Computed values

| Crystal | Space group | System | Method | Remark | Result |
|---|---|---|---|---|---|
| low quartz (silicon(IV) oxide) | - | Fᵢ–C_Si center, total magnetization (μB): 1 for q = -2, 0 for q = -3 | r2SCAN meta-GGA | it has rearranged away from the named sites; the pair isn't bound at some charges; an unsure charge correction | ΔQ in the one-dimensional configuration coordinate diagram (-2/-3) 14.75 amu^½ Å; maximum displacement of any atom between the q = -2 and q = -3 geometries 1.58 Å |
| hydroxylated (-111) surface of monoclinic HfO₂ with 2.3 terminal and 2.3 bridging OH groups per nm² | - | surface O atom (bonded to H and 3 Hf; 1.1 Å below the adsorbate-free surface's top heavy atom) beside reacted PCl3 (split into Cl2P (on Hf and O) and Cl (on Hf)), at a coverage of 0.76/nm² | PBEsol ΔSCF on r2SCAN+rVV10 geometries | its lab check passed, but had no case like this; other products may be lower | O 1s core ionization energy (relative to the vacuum level of the surface with no adsorbate, calibrated using one experimental peak) 537.40 eV; O 1s binding energy shift relative to the substrate peak 2.05 eV |
| parallel bilayer of GaSe-type AlSe on SnS2 sliding from AbC AbbA to AbC BccB stacking | - | site letters run upward, cations lowercase and anions uppercase, layers constrained to equal in-plane lattice constants | HSE06-D3(BJ) on r2SCAN+rVV10 geometries | not checked against measurements | change in the electrostatic potential jump, upper minus lower vacuum -3.8 mV; reversible 2D polarisation P⊥ (half the absolute change in perpendicular dipole moment per unit area) 0.017 pC/m |
| cubic tantalum(IV) carbide | Fm-3m | suspended (100)-oriented film, 2.9 nm in thickness,, 13 atomic layers thick, [011] transport direction, T = 300 K | PBEsol on rescaled r2SCAN geometries | not checked against measurements | ballistic conductance per unit width at E − EF = -0.2 eV 35.2 G₀/nm; ballistic conductance per unit width at E − EF = -0.1 eV 37.0 G₀/nm; ballistic conductance per unit width at E − EF = +0.1 eV 40.5 G₀/nm; ballistic conductance per unit width at E − EF = +0.2 eV 41.7 G₀/nm |
| diamond-structure Ge (Fd-3m) in which Ti replaces 0.781% of the atoms (N_Ti = 3.4×10²⁰ cm⁻³) | - | periodically repeated neutral dopants, lattice constants fixed at the undoped r2SCAN values, no SOC, L-point conduction band edge | HSE06 on r2SCAN geometries | not checked against measurements; the band edge that is followed isn't the host's outermost in this method | calculated intrinsic band gap of the host material 0.736 eV |
| AlBrCl₂* → AlBrCl* + Cl* over the clean Al-terminated D023-ZrAl₃(110) surface | - | - | optB88-vdW//rev-vdW-DF2 | this method puts whole depositions too far uphill | ΔEr (each adsorbed species calculated separately) -0.01 eV |
| a Si dangling bond (backed by two Si and one O) near the interface of HfSiO4 on Si(001) | - | 0.6 Å into the Si from interface 2, the lower (001) face of Si against HfSiO4, total charge 0, reaction: Si-Cl + H2O → Si-OH + HCl | r2SCAN + harmonic transition-state theory | one path at one site in one model; more than one step, with one saddle converged; only H's modes are counted, with one too many at the saddle; no tunnelling; not checked against measurements | kf,H/kf,D at 125 °C 2.1; kf,H/kf,D at 400 °C 1.5; deuterium kinetic isotope effect (kH/kD) for the backward reaction at 125 °C 1.0; deuterium kinetic isotope effect (kH/kD) for the backward reaction at 400 °C 1.0 |
| cubic diindium trioxide | - | Mo_In–Ga_In center, charge +1, spin 1, on the In site with 6 O at a mean 2.18 Å and the In site with 6 O at a mean 2.19 Å, about C1 symmetry, nucleus: In with 6 O at 2.13 to 2.27 Å, 3.33 Å from the atom with the most spin | HSE06 hybrid DFT | - | indium-115 quadrupole coupling constant eQV_zz/h -121 MHz; EFG asymmetry parameter η 0.81; spin-up minus spin-down electron count in the atom's Voronoi cell 0.007 electrons; spin-up minus spin-down s occupation in the atom's PAW sphere 0.006 electrons; l = 1 component of the spin population in the atom's PAW sphere 0.002 electrons |
| ferroelectric t-BaTiO₃(001) (P4mm) between (001)-oriented platinum plates with no voltage across them | - | 17 cation planes thick, ending in TiO2, fcc Pt strained to fit the film, abrupt single-domain model, with Hf in place of all the outermost cations at its top interface, polarized toward the top interface, reached by spontaneous reversal from the opposite polarity, planes counted from the interface that the polarization points away from | r2SCAN+rVV10 | not checked against measurements | avg. cation Bader charge, cation plane no. 1 2.19 e; avg. cation Bader charge, cation plane no. 2 1.57 e; avg. cation Bader charge, cation plane no. 3 2.28 e; avg. cation Bader charge, cation plane no. 4 1.56 e; avg. cation Bader charge, cation plane no. 5 2.29 e; avg. cation Bader charge, cation plane no. 6 1.56 e |
| H adatom on Rh(211) precovered with 2.8 CH₂CHCH₂ per nm² | - | A = 1.07 nm² | RPBE//rev-vdW-DF2 | the same calculation in rev-vdW-DF2 missed its lab check on clean surfaces | formation energy with H₂(g) as the reference state -0.26 eV; ΔΔE_ads vs. clean surface (positive = weaker binding) 0.17 eV |
| the gas-phase ligand exchange Sc(N(CH3)2)3 + BH3 → ScH(N(CH3)2)2 + BH2N(CH3)2 | - | - | PW6B95-D3(BJ)//ωB97X-D3(BJ) | not checked against measurements | enthalpy change from reactants to products at 298 K -71.8 kJ/mol |
| ordered Hf₀.₅Zr₀.₅O₂ | Pc | Nᵢ defect, total magnetization (μB): 1 for q = 0, 0 for q = -1 | r2SCAN meta-GGA | one vibration describes it poorly; the host also self-traps holes; such barriers missed their lab check, and real ones can be far lower | non-radiative hole-capture barrier by Marcus theory, starting from charge state -1 0.02 eV |